Simulation summary

triclinic H₉Si₃N in P-1 / r2SCAN+rVV10 / average N Bader charge: -2.40 e / average H Bader charge: -0.69 e / average Si Bader charge: 2.88 e
orthorhombic RbCe₂AgSe₄ in Cmcm / r2SCAN+rVV10 / average Rb Bader charge: 0.81 e / average Ag Bader charge: 0.17 e / average Ce Bader charge: 1.80 e / average Se Bader charge: -1.15 e
Na2Pt3Ga in R-3m / r2SCAN / average Na Bader charge: 0.82 e / average Pt Bader charge: -0.74 e / average Ga Bader charge: 0.59 e
orthorhombic NaLiTi₃O₇ in Fmmm / r2SCAN / average Na Bader charge: 0.90 e / average Li Bader charge: 0.91 e / average Ti Bader charge: 2.33 e / average O Bader charge: -1.26 e
tetragonal Hg₄PaI₅ in I4/m / r2SCAN+rVV10 / average Hg Bader charge: 0.01 e / average Pa Bader charge: 2.09 e / average I Bader charge: -0.42 e
monoclinic C₈H₈Br₂N₄O₂Re in C2/c / r2SCAN+rVV10 / average Re Bader charge: 1.57 e / average C Bader charge: 0.68 e / average O Bader charge: -1.22 e / average N Bader charge: -1.34 e / average H Bader charge: 0.23 e / average Br Bader charge: -0.52 e
orthorhombic Sc₃CoAg in Fmmm / r2SCAN / average Sc Bader charge: 1.36 e / average Co Bader charge: -2.41 e / average Ag Bader charge: -1.66 e
shandite-type Co₃InSnS₂ / r2SCAN / average Co Bader charge: 0.05 e / average In Bader charge: 0.68 e / average Sn Bader charge: 0.67 e / average S Bader charge: -0.76 e
tetragonal SrLa₂Te₄ in I-42d / r2SCAN+rVV10 / average Sr Bader charge: 1.46 e / average La Bader charge: 1.72 e / average Te Bader charge: -1.23 e
orthorhombic HoAuAl in Pnma / r2SCAN / average Ho Bader charge: 1.62 e / average Au Bader charge: -2.88 e / average Al Bader charge: 1.25 e
orthorhombic Ga₂S₃ in Cmc2₁ / r2SCAN+rVV10 / average Ga Bader charge: 1.35 e / average S Bader charge: -0.90 e
orthorhombic Ni₂CrO₂(BO₃) in Pbam / r2SCAN+U / average Ni Bader charge: 1.35 e / average Cr Bader charge: 1.87 e / average B Bader charge: 2.41 e / average O Bader charge: -1.39 e
monoclinic La₄SiAsTe₂ in P2/m / r2SCAN+rVV10 / average La Bader charge: 1.58 e / average Si Bader charge: -1.91 e / average As Bader charge: -1.76 e / average Te Bader charge: -1.33 e
orthorhombic SrCu₂Zn₅ in Immm / r2SCAN / average Sr Bader charge: 1.36 e / average Cu Bader charge: -0.53 e / average Zn Bader charge: -0.06 e
La2Pd2Pt4P in I4/mmm / r2SCAN / average La Bader charge: 1.67 e / average Pd Bader charge: -0.30 e / average Pt Bader charge: -0.71 e / average P Bader charge: 0.11 e
tetragonal Sr₅Pd₂Ag in I4/mcm / r2SCAN / average Sr Bader charge: 1.16 e / average Pd Bader charge: -1.82 e / average Ag Bader charge: -2.07 e
monoclinic Sr₂ZnBiAs in P2₁/m / r2SCAN+rVV10 / average Sr Bader charge: 1.43 e / average Zn Bader charge: 0.07 e / average Bi Bader charge: -1.29 e / average As Bader charge: -1.63 e
monoclinic Au₆Ga₂Ge in C2/m / r2SCAN / average Au Bader charge: -0.31 e / average Ga Bader charge: 0.74 e / average Ge Bader charge: 0.38 e
orthorhombic Pd₂Cu₃Au in Cmmm / r2SCAN / average Pd Bader charge: -0.24 e / average Cu Bader charge: 0.29 e / average Au Bader charge: -0.40 e
tetragonal Ca₄Mg₃Cu in P4/mmm / r2SCAN / average Ca Bader charge: 1.21 e / average Mg Bader charge: -1.08 e / average Cu Bader charge: -1.60 e
C18H38N4O7 in C2 / r2SCAN+rVV10 / average C Bader charge: 0.45 e / average H Bader charge: 0.16 e / average O Bader charge: -1.27 e / average N Bader charge: -1.26 e
tetragonal BaPr₂MnS₅ in I4/mcm / r2SCAN / average Ba Bader charge: 1.54 e / average Pr Bader charge: 1.95 e / average Mn Bader charge: 1.17 e / average S Bader charge: -1.32 e
cubic Zr₄Ru₇Si₆ in Im-3m / r2SCAN / average Zr Bader charge: 1.75 e / average Ru Bader charge: -0.82 e / average Si Bader charge: -0.21 e
tetragonal CrNi₁₂Ga₃ in P4/mmm / r2SCAN / average Cr Bader charge: 0.87 e / average Ni Bader charge: -0.18 e / average Ga Bader charge: 0.45 e
orthorhombic Mn₂FeGa₃ in Cmce / r2SCAN / average Mn Bader charge: 0.34 e / average Fe Bader charge: 0.07 e / average Ga Bader charge: -0.25 e
CsPbRhCl6 in P312 / r2SCAN+rVV10 / average Cs Bader charge: 0.90 e / average Pb Bader charge: 1.33 e / average Rh Bader charge: 1.05 e / average Cl Bader charge: -0.55 e
monoclinic Sr₂MnTaO₆ in C2/m / r2SCAN+U / average Sr Bader charge: 1.63 e / average Mn Bader charge: 1.87 e / average Ta Bader charge: 2.96 e / average O Bader charge: -1.35 e
orthorhombic CaPtO₃ in Cmcm / r2SCAN / average Ca Bader charge: 1.59 e / average Pt Bader charge: 1.55 e / average O Bader charge: -1.05 e
BiSbS3 in Pnma / r2SCAN+rVV10 / average Bi Bader charge: 1.36 e / average Sb Bader charge: 1.28 e / average S Bader charge: -0.88 e
orthorhombic CaZnBr₄ in Cmcm / r2SCAN+rVV10 / average Ca Bader charge: 1.57 e / average Zn Bader charge: 1.05 e / average Br Bader charge: -0.65 e
orthorhombic HfVB₄ in Immm / r2SCAN / average Hf Bader charge: 1.73 e / average V Bader charge: 1.26 e / average B Bader charge: -0.75 e
tetragonal W₂FePt in I4/mmm / r2SCAN / average W Bader charge: 0.51 e / average Fe Bader charge: 0.29 e / average Pt Bader charge: -1.30 e